We ran MS0 on Zr at the Ca position (Zr_{Ca}) in scheelite-type calcium molybdate in I4_1/a, tetragonal (substitution level 1/4) and found that its total magnetization of the cell is 2 μB and its highest spin moment of any atom is 0.706 μB. We ran DFT-r2SCAN on a free-standing 2D crystal of monoclinic PbGeI4 in C2/m, monoclinic (layer count 4) and found that its ionization potential (IP) is 6.21 eV. We ran DFT-HSE06 on tetragonal AlNi5Se2 in I4/mmm, tetragonal and found that its density of electronic states g(E) within roughly 0.4 eV on either side of the Fermi level is 0.304 states/eV per atom. We ran DFT (LDA) on the (11-20) surface of NaRhSe2 in R-3m (7.6 Å film) and found that its ionization potential (IP) is 4.58 eV. We ran MVS on L12 CrPt3 in Pm-3m and found that its calculated band-gap energy is 0.00 eV. When a (001) slab of monoclinic nickel metavanadate (NiV2O6) in C2/c, monoclinic (8.0 Å thin film) is calculated with DFT-r2SCAN, the highest spin moment of any atom is 1.650 μB. We ran DFT-HSE06 on tetragonal Ni4Rh (110) in I4/mmm, tetragonal (5.4 Å thin film) and found that its calculated band-gap energy is 0.00 eV. When Ba6Zn2HgIn3 in Immm is calculated with DFT-PBEsol, the mean Hg–neighbor distance (8 nearest neighbors) is 3.574 Å. When Fe substituting for Ge in hexagonal-diamond Ge in P63/mmc (1 in 48) is calculated with DFT (LDA) (remark: doubtful: it includes the strain energy of another functional's geometry), the substitution energy is 1.78 eV. When Ga at the Zr position (Ga_{Zr}) (4-fold site) in tetragonal Zr3GeO8 in I-42m, tetragonal (substitution level 1/12) is calculated with SCAN+rVV10, the total magnetization of the cell is 0.999 μB and the highest spin moment of any atom is 0.092 μB. When rhombohedral InTi2N (11-20) in R3m, rhombohedral (7.6 Å thin film) is calculated with DFT-r2SCAN, the density of electronic states g(E) within roughly 0.2 eV on either side of the Fermi level is 0.705 states/eV per atom. When NiAs-type cobalt(II) sulfide (10-10) (11.4 Å thin film) is calculated with HISS, the density of electronic states g(E) within roughly 0.2 eV on either side of the Fermi level is 0.280 states/eV per atom.